Compound; System; Theory; Remark; Result
tetragonal (P42/nmc) ZrO2 with Ce on 6.25% of the cation sites; clamped to the polar phase's (111) plane at -2% biaxial strain, in its own lowest orientation, one quasi-random Zr30Ce2O64 cell; r2SCAN+rVV10; -; "effective coordination number of Ce 7.6; mean bond length of Ce 2.289 Å; effective coordination number of Zr 6.7; mean bond length of Zr 2.150 Å; effective coordination number of O 3.3; mean bond length of O 2.157 Å"
tetragonal (P42/nmc) ZrO2 with Ce on 12.5% of the cation sites, with the dopants filling adjacent cation planes in turn, normal to the polar phase's b axis; stress-free, Zr28Ce4O64 cell; r2SCAN+rVV10; -; "effective coordination number of Ce 7.8; mean bond length of Ce 2.303 Å; effective coordination number of Zr 6.6; mean bond length of Zr 2.157 Å; effective coordination number of O 3.4; mean bond length of O 2.175 Å"
cerium-doped HfO₂ in the polar Pca2_1 phase, Ce on 6.25% of cation sites; (001) film, equibiaxial strain 0%, one SQS realization, cell contents Hf₃₀Ce₂O₆₄; r2SCAN+rVV10; -; "effective coordination number of Ce 6.7; mean bond length of Ce 2.261 Å; effective coordination number of Hf 6.8; mean bond length of Hf 2.134 Å; effective coordination number of O 3.4; mean bond length of O 2.138 Å"
P42/nmc tetragonal Hf₀.₅Zr₀.₅O₂ containing 6.25% cerium on the metal sites; Hf₁₅Zr₁₅Ce₂O₆₄ SQS supercell, one configuration, matched to the polar phase's (001) plane at -2% biaxial strain, own lowest-energy orientation; r2SCAN+rVV10; -; "effective coordination number of Ce 7.7; mean bond length of Ce 2.281 Å; effective coordination number of Hf 6.7; mean bond length of Hf 2.134 Å; effective coordination number of Zr 7.0; mean bond length of Zr 2.154 Å"
tetragonal (P42/nmc) HfO2 with Ce on 12.5% of the cation sites; clamped to the polar phase's (001) plane at 0% biaxial strain, in its own lowest orientation, one quasi-random Hf28Ce4O64 cell; r2SCAN+rVV10; the tetragonal cell is distorted, and is tetragonal only on average; "effective coordination number of Ce 7.5; mean bond length of Ce 2.304 Å; effective coordination number of Hf 6.4; mean bond length of Hf 2.128 Å; effective coordination number of O 3.3; mean bond length of O 2.147 Å"